First-principles data

Calculations on the band of the Ge-H stretch of GeH bonded to Ge and two Si (one mode per cell) at the reacting site after the step SiH3CH3(g) → SiH2CH3* + H* (at the two atoms of one dimer (bare Ge and bare Ge)) on Si(001)-(2×1):H surface (termination intact outside the sites involved) (2.4 nm² cell) with r2SCAN+rVV10 (remark: the product may have lower forms) yield a harmonic vibrational wavenumber ν̃ of 2067 cm^-1, an anharmonicity-corrected wavenumber (Morse model) of 1986 cm^-1 and a harmonic wavenumber with deuterium substituted for hydrogen of 1471 cm^-1.